DFT results

Formula; System; Method; Remark; Result
CN adsorbed on the Mo(110) surface; -; optB88-vdW//rev-vdW-DF2; the same calculation in rev-vdW-DF2 missed its lab check; E_f [CH4(g)/NH3(g)/H2(g) reference] 0.43 eV
Zn(Me-amd) adsorbed on Ru(0001); Me-amd: N,N'-dimethylacetamidinate; rev-vdW-DF2; "this method missed its lab check; some starts fell apart, so it may be short-lived"; formation energy relative to Zn(s), CH4(g), NH3(g) and H2(g) 2.41 eV
F on O's site in amorphous InGaZnO4; at an O site originally bonded to Ga at 1.82 Å, In at 2.10 Å, In at 2.11 Å, Fermi level at the conduction band minimum, against ½F2 and ½O2; DD-PBE0; "a learned potential made the glass; not checked against measurements; one site in one model; includes a lasting rearrangement of the glass"; defect formation energy E^f[X^q] for q = -1 0.18 eV
CF3C(O)CC(CF3)O adsorbed on the Ir(211) surface; -; r2SCAN+rVV10//rev-vdW-DF2; the same calculation in rev-vdW-DF2 missed its lab check; formation energy with H2O(g), CH4(g), HF(g) and H2(g) as reference species 8.62 eV
atomic H adsorbed on Rh(111) precovered with 2.0 CN per nm²; 1.01 nm² cell; r2SCAN+rVV10//rev-vdW-DF2; "the same calculation in rev-vdW-DF2 missed its lab check on clean surfaces; the slab's lower magnetic state isn't used"; "ΔE_form, H2(g) reference -0.59 eV; change in adsorption energy relative to the clean surface (positive = weaker binding) 0.04 eV"
(CH3)3CN on a tetragonal MoSi2(110) surface terminated by both Mo and Si atoms; -; optB88-vdW//rev-vdW-DF2; the same calculation in rev-vdW-DF2 missed its lab check; E_f [CH4(g)/NH3(g)/H2(g) reference] 1.13 eV
Rh(CH2CHCH2)(CH2CHCH)* on Al/Rh-terminated RhAl(110); -; optB88-vdW//rev-vdW-DF2; the same calculation in rev-vdW-DF2 missed its lab check; energy of formation from Rh(s), CH4(g) and H2(g) 5.04 eV